First-principles data

With LAK ΔSCF on r²SCAN geometries, we obtain for a Zn atom (neighbours O at 1.90, 1.95, 2.03 and 2.05 Å; nearest metal In at 2.97 Å; 2.39 Å from the defect) at interstitial H (charge +1; as a hydroxyl; nearest metals Zn at 2.4 Å, Zn at 2.4 Å, In at 2.5 Å, Ga at 2.6 Å and Ga at 2.9 Å) in a-InGaZnO4 cooled at a rate of 3 × 10¹² K/s (remark: not checked against measurements; a learned potential made the glass; includes a lasting rearrangement of the glass; without the cell's charged background, about 0.2 eV higher per unit of positive charge) a Zn 2p binding energy relative to the average for zinc in the defect-free film of -0.01 eV.